Simulation summary

Task: estimate the ωB97M-V/SMD//B3LYP-D4 result for the aqueous cleavage of the Ge-O bond of Ge(GeH3)2(OH)-OGeH3 (a cluster model of germanium's native oxide) by H2O2 (keeping its O-O bond) (3 further explicit waters, etchant at 1 mol/L, associative path) (remark: this method missed its lab check).
Answer: largest free energy barrier at 25 °C measured from the reactants or any preceding minimum 90.5 kJ mol⁻¹, log10 k (Eyring, per bond, k in s⁻¹, 25 °C, 1 M etchant) -3.1 and log_10 of the per-bond second-order Eyring rate constant (M⁻¹ s⁻¹) at 25 °C in the dilute limit -3.1

Q: What does DFT (r2SCAN) give for the Hf_La–Hf_La complex in hexagonal La2O3 (P-3m1, #164) (q = +2, 4-fold coordinated O site, host O–La bond lengths 2.37–2.45 Å) (remark: such values missed their lab check)?
A: The mean initial-state O 1s binding energy shift of 2 atoms at 1.4 Å from the defect centre, relative to the pristine crystal is 0.71 eV, the mean initial-state O 1s binding energy shift of 2 atoms at 2.5 Å from the defect centre, relative to the pristine crystal is 0.32 eV, the mean initial-state O 1s binding energy shift of 2 atoms at 2.8 Å from the defect centre, relative to the pristine crystal is 0.53 eV, the mean initial-state O 1s binding energy shift of 4 atoms at 3.4 Å from the defect centre, relative to the pristine crystal is 0.41 eV and the mean initial-state O 1s binding energy shift of 2 atoms at 5.2 Å from the defect centre, relative to the pristine crystal is -0.12 eV.

Q: What does HSE06-D3//r²SCAN+rVV10 give for SiH2Cl2/α-Al2O3(1-102), hydroxylated (terminal OH: 4.1 nm⁻², bridging OH: 4.1 nm⁻²) (undissociated, 0.82 molecules/nm²) (remark: not checked against measurements; at best metastable, as a reacted form is lower in r2SCAN+rVV10)?
A: The electronic adsorption energy ΔE_ads, exothermic negative is -1.77 eV.

Q: What does harmonic transition-state theory on r²SCAN+rVV10//rev-vdW-DF2 give for adsorbed NiCl2 + adsorbed H → adsorbed NiCl + adsorbed HCl on Al-terminated Ni2Al3(10-11) (remark: the same calculation in rev-vdW-DF2 missed its lab check on barriers; the saddle is only one stage's, and another may be higher; DFT didn't follow the whole path)?
A: The common logarithm of the rate constant of the forward reaction in s⁻¹ per site, at 200 °C and unit coverages is -11.0, the common logarithm of the rate constant of the forward reaction in s⁻¹ per site, at 300 °C and unit coverages is -6.7, the common logarithm of the rate constant of the forward reaction in s⁻¹ per site, at 400 °C and unit coverages is -3.6 and the log10 of the reverse rate constant in s⁻¹ at 300 °C, per site at unit coverages is 11.6.

Task: estimate the DFT-PBEsol result for a single Al adatom on bare anatase TiO2(101) (remark: the same calculation in r2SCAN+rVV10 missed its lab check on metal adatoms; the adatom is metastable, as it's lower once it enters or rearranges the surface; it lies within the top layers, so is no ordinary adatom).
Answer: E_ad, free-atom reference (negative for exothermic adsorption) -4.698 eV

Task: estimate the RPBE//rev-vdW-DF2 result for the surface reaction CH3CHNCH3* → CH3CNCH3* + H* over θ-CuAl2(101) (Al/Cu termination).
Answer: barrier height from the adsorbed reactant to the transition state 0.78 eV and E_a,app (from the gas-phase reactant) 0.50 eV

Q: What does DD-PBE0 on HSE06 geometries give for the Al_Zr–N_O complex in Hf1 O4 Zr1 (Pc, #7) (polar orthorhombic phase, Hf and Zr in alternate (001) planes, charge +3, spin 1/2, on the O site with 1 Hf and 2 Zr at a mean 2.11 Å, about C1 symmetry, nucleus: Zr with 7 O at 2.09 to 2.30 Å, 3.01 Å from the atom with the most spin)?
A: The ⁹¹Zr nuclear quadrupole coupling constant (NQCC) is 21.9 MHz and the Voronoi spin population of the atom is 0.002 electrons.

Task: estimate the hybrid DFT (HSE06) result for Sn on Zn's site near the interface of amorphous Al2O3 on amorphous InGaZn4O7 (0.3 Å into the amorphous Al2O3 from interface 2, at a site bonded to 3 O) (remark: one site in one model; a metastable level; this method missed its lab check).
Answer: E_t − E_v (+2/+1), a-InGaZn4O7 2.10 eV, trap depth below the conduction band of amorphous InGaZn4O7, +2/+1 transition 0.38 eV, E_t − E_v (+2/+1), a-Al2O3 2.18 eV, trap depth below the conduction band of amorphous Al2O3, +2/+1 transition 3.25 eV, E_t − E_v (+1/0), a-InGaZn4O7 1.69 eV and trap depth below the conduction band of amorphous InGaZn4O7, +1/0 transition 0.78 eV

Task: estimate the r²SCAN on HSE06 geometries result for the Ge_Al–V_Al complex in Al1 N1 (charge -1, spin 1/2, about Cs symmetry, nucleus: Al with 4 N at 1.87 to 1.93 Å, 1.87 Å from the atom with the most spin, mean of 2 alike).
Answer: quadrupole coupling constant C_Q(²⁷Al) 6.53 MHz and Voronoi spin population of the atom -0.004 electrons

Task: estimate the ωB97X-D3(BJ) result for the post-reactive complex for SiBr3CH3 + Al(CH3)3 → SiBr2(CH3)2 + Al(CH3)2Br (ligand exchange, gas phase) (singlet state).
Answer: d(Si–Br) for the bond broken by the reaction 3.92 Å, Mayer bond order (MBO) of the Si–Br bond cleaved during the reaction 0.03, d(Al–C) for the bond broken by the reaction 4.00 Å, Mayer bond order (MBO) of the Al–C bond cleaved during the reaction 0.00, Si–C distance (bond formed in the reaction) 1.84 Å and Mayer bond order of the Si–C bond formed in the reaction 1.20

Q: What does rev-vdW-DF2 give for the MoSi2(112) surface reaction MoO2Br2* → MoOBr2* + O* (tetragonal structure, Si-terminated slab, 12.1 at./nm² of preadsorbed O) (cell cross-section 1.24 nm^2) (remark: this method missed its lab check on clean surfaces' barriers; the layer has a lower arrangement that the search missed; the surface itself rearranges; may include a further rebuilding of the surface; any barrier to entering the layer is left out; only an estimate, as no saddle converged)?
A: The E_a,app (from the gas-phase reactant) is -0.72 eV.

Q: What does hybrid DFT (HSE06) give for Li_Ga in beta-Ga2O3 (charge +1, spin 3/2, on the Ga site with 4 O at a mean 1.84 Å, about Cs symmetry, nucleus: Ga with 4 O at 1.83 to 1.86 Å, 5.33 Å from the atom with the most spin) (remark: the ground state is unsure; the isotropic part lacks core polarization)?
A: The smallest-magnitude principal value of the ⁶⁹Ga hyperfine tensor is -12.1 MHz, the ⁶⁹Ga principal hyperfine coupling constant (second largest in magnitude) is -12.9 MHz and the ⁶⁹Ga A-tensor eigenvalue of largest magnitude is -13.0 MHz.